GGA-PBEsol predicts that trigonal Mg₃Zn₃Se₅Te (space group P3m1, No. 156) has an elastic Debye temperature θ_D of 239.2 K. GGA-PBEsol gives monoclinic YAuGa (space group C2/m, No. 12) an elastic Debye temperature θ_D of 280.1 K. MACE-MPA-0 (machine-learned potential) gives Sc2AsSb (space group R-3m) an elastic Debye temperature θ_D of 339.3 K. HSE predicts that SrScS2 (space group R-3m) has an elastic Debye temperature θ_D of 434.1 K. GGA-PBEsol predicts that tetragonal PtAg₃ (space group I4/mmm, No. 139) has an elastic Debye temperature θ_D of 240.0 K. GGA-PBEsol gives tetragonal NbZn₂Ge (space group P4/mmm, No. 123) an elastic Debye temperature θ_D of 335.8 K. PET-OMat-S (machine-learned potential) predicts that GeSi6C7 (space group Imm2) has an elastic Debye temperature θ_D of 1039 K. MACE-MPA-0 (machine-learned potential) gives Ba2CoAgN2 (space group Pmmm) an elastic Debye temperature θ_D of 230.2 K.